Computed values

Calculations on the gas-phase reaction Sn(NH2)3Cl + NH3 → Sn(NH2)4 + HCl with ωB97M-V//ωB97X-D3(BJ) yield an enthalpy of reaction at 298 K of 92.5 kJ/mol, a ΔGr at 1 bar and 100 °C of 97.9 kJ/mol, a ΔGr at 1 bar and 200 °C of 98.5 kJ/mol, a ΔGr at 1 bar and 300 °C of 98.9 kJ/mol and a ΔGr at 1 bar and 400 °C of 99.1 kJ/mol. With ωB97M-V//ωB97X-D3(BJ), we obtain for the gas-phase addition of HCOOH to MoO2Br2 to form MoO(HCOO)(OH)Br2 (remark: not checked against measurements) an enthalpy of reaction at 298 K of 2.2 kJ/mol, a ΔGr at 1 bar and 100 °C of 67.7 kJ/mol, a ΔGr at 1 bar and 200 °C of 85.0 kJ/mol, a ΔGr at 1 bar and 300 °C of 102.1 kJ/mol and a ΔGr at 1 bar and 400 °C of 118.8 kJ/mol. With r2SCAN-D4//ωB97X-D3(BJ), we obtain for gas-phase ligand exchange between NbF5 and GeH4 to form NbHF4 and GeH3F (remark: not checked against measurements) an enthalpy of reaction at 298 K of 119.6 kJ/mol. Calculations on the gas-phase protolysis of SiF(CH3)2(N(CH3)2) with HF to SiF2(CH3)(N(CH3)2) + CH4 with PW6B95-D3(BJ)//ωB97X-D3(BJ) yield an enthalpy of reaction at 298 K of -159.7 kJ/mol. Calculations on gas-phase ligand exchange between HfH(CH3O)3 and BH3 to form HfH2(CH3O)2 and BH2OCH3 with PW6B95-D3(BJ)//ωB97X-D3(BJ) (remark: not checked against measurements) yield an enthalpy of reaction at 298 K of 26.1 kJ/mol. With r2SCAN-D4//ωB97X-D3(BJ), we obtain for the abstraction reaction Si(CH3)4 + CF3 → Si(CH2)(CH3)3 + CHF3 in the gas phase an enthalpy of reaction at 298 K of -14.7 kJ/mol. Calculations on the gas-phase ligand exchange ScCp2Cl + Si2H6 → ScHCp2 + SiH3SiH2Cl with r2SCAN-D4//ωB97X-D3(BJ) (remark: not checked against measurements) yield an enthalpy of reaction at 298 K of 136.0 kJ/mol. Calculations on the gas-phase reaction Al(CH3CH(CH3)O)(CH3)I + HI → Al(CH3CH(CH3)O)I2 + CH4 with CCSD(T)//ωB97X-D3(BJ) yield an enthalpy of reaction at 298 K of -135.0 kJ/mol.